formula & space group & case & theory & surface energy per unit area [J m⁻²] \\
\hline
ordered BeSnAs$_{1.5}$P$_{0.5}$ & C2 & (100) surface plane, top layer a half layer of As, then BeSn & DFT (r2SCAN) & 0.9 \\
Cl2 Ge3 La3 & C2/m & (100) surface plane, top layer Cl, then Cl and La & r2SCAN+rVV10 & 0.7 \\